Q: What does LAK on r²SCAN geometries give for a Ga atom (bonded to 4 O; 3.97 Å from the defect) at interstitial H (charge +1; as a hydroxyl; nearest metals Zn at 2.5 Å, Ga at 2.5 Å, In at 2.6 Å, Zn at 2.6 Å and In at 2.9 Å) in amorphous InGaZnO4 (remark: such values missed their lab check; a learned potential made the glass; includes a lasting rearrangement of the glass)?
A: The ⁷¹Ga C_Q is -18.6 MHz.